Calculated properties

When Rb2CaP4O12 (I-4, no. 82) is calculated with DFT (r2SCAN), the effective hole mass parallel to the ab plane is 31 m_0 and the c-axis hole mass m_h,c is 11 m_0.

We ran r2SCAN+U on Sr3FeSn2O9 (P-3m1, no. 164) and found that its strontium 4d density of states at the Fermi energy per eV per strontium atom is 0.001, its iron 3d density of states at the Fermi energy per eV per iron atom is 0.20, its tin 5s density of states at the Fermi energy per eV per tin atom is 0.004, its tin 5p density of states at the Fermi energy per eV per tin atom is 0.010 and its oxygen 2p density of states at the Fermi energy per eV per oxygen atom is 0.081.

We ran r2SCAN shifted to the HSE06 gap on BaSr(CN2)Cl2 (Cm, no. 8) and found that its refractive index along the b axis at 589 nm is 1.69, its refractive index (589 nm, 25° from c) is 1.70 and its index of refraction at 589 nm along a principal axis tilted 18° from a is 1.94.

We ran DFT (r2SCAN) on K3PO3S (P21/m, no. 11) and found that its d_NN(P–O) is 1.53 Å, its d_NN(P–S) is 2.10 Å and its d_NN(K–O) is 2.59 Å.

When Li4CuWO6 (C2, no. 5) is calculated with DFT (r2SCAN), the conduction-band effective mass is 12.00 m_0.

We ran DFT (r2SCAN) on Ca2Mg3Si4 (C2/m, no. 12) and found that its DOS at the Fermi level is 0.28 per eV per atom.

When AuCr3O8 (C2/m, no. 12) is calculated with hybrid DFT (HSE06), the calculated lowest direct bandgap is 2.27 eV and the calculated electronic band gap E_g with SOC included is 2.11 eV.

When B20 TcSi is calculated with DFT (r2SCAN), the unscreened Drude plasma energy is 3.22 eV, the energy of the lowest plasmon mode is 23.54 eV, the solar absorptance of an opaque sample is 48 %, the luminous transmittance of a 10 nm thick film is 22 % and the absorptive part ε_2 of the interband dielectric function averaged from 800 to 2500 nm is 33.

We ran r2SCAN+rVV10 on La2YP3 (P-3m1, no. 164) and found that its CIELAB lightness L* is 64, its CIELAB a* (+ red, − green) is 3, its b* is 1 and its chroma (C*_ab) is 3.

When Ca3AsBr3 (Pm-3m, no. 221) is calculated with r2SCAN+rVV10, the mean Ca Bader volume is 14.0 Å3, the mean As Bader volume is 43.0 Å3 and the mean Br Bader volume is 39.3 Å3.

When EuBi2 (I41/amd, no. 141) is calculated with r2SCAN+rVV10, the formation energy per atom is -0.8 eV/atom.

When MnPS4 (P-1, no. 2) is calculated with r2SCAN+rVV10, the density of states effective mass of holes is 3.9 m_0, the effective density of states in the valence band at 300 K is 1.9e+20 cm⁻³ and the valence-band separation E_v1 − E_v2 within the VBM spin channel is 0.01 eV.

We ran DFT (r2SCAN) on KCaZnF6 (Imma) and found that its mean K Bader volume is 20.1 Å3, its mean Ca Bader volume is 11.8 Å3, its mean Zn Bader volume is 7.4 Å3 and its mean F Bader volume is 15.2 Å3.

We ran DFT (r2SCAN) on LiAuSb (F-43m) and found that its σ_abs/V for a small spherical nanoparticle in water at λ = 400–700 nm is 34 μm²/μm³ and its σ_abs/V for a small spherical nanoparticle in water at λ = 700–1350 nm is 5.0 μm²/μm³.

We ran r2SCAN+rVV10 on C16H13NO2 (P-1, no. 2) and found that its 2p orbital population per N atom (occupied states) is 3.6 and its barycentre of the filled part of the N 2p band referenced to the valence band edge E_v is -3.28 eV.

When CsLi6TaO6 (R-3m, no. 166) is calculated with DFT (r2SCAN), the calculated lowest direct bandgap is 5.20 eV and the calculated electronic band gap E_g with SOC included is 4.81 eV.